DFT (r2SCAN) gives a (10-11) slab of Co<sub>3</sub>Si (P6<sub>3</sub>/mmc) (top layer 2 Co, then CoSi) a vertical relaxation of surface cobalt (negative towards the centre of the slab) of -0.17 Å.